{"formula": "W3TaFe8", "sg": "P3m1, no. 156", "xc": "r²SCAN", "remark": "doubtful: it includes the strain energy of another functional's geometry", "E_f [eV atom⁻¹]": 0.12}
{"formula": "ZrSeTe", "case": "sheet, +2% uniaxial strain in its plane, at right angles to a shortest lattice vector", "xc": "DFT-LDA", "electronic DOS in a window of about ±0.2 eV centered on the Fermi energy [states/eV per atom]": 0.261, "E_strain [meV atom⁻¹]": 1.692, "in-plane uniaxial stress (+ tensile, − compressive) [N/m]": 0.853}
{"formula": "Sn2PtS5Se", "sg": "P3m1, no. 156", "case": "uniaxial strain ε = -0.5% along [0001]", "xc": "HSE06@PBE", "calculated direct gap Eg,dir [eV]": 2.017}
{"formula": "Hf2CB", "sg": "R-3m, no. 166", "case": "using the Hf2CN cell parameters", "xc": "GGA-PBEsol", "calculated electronic band gap [eV]": 0.00}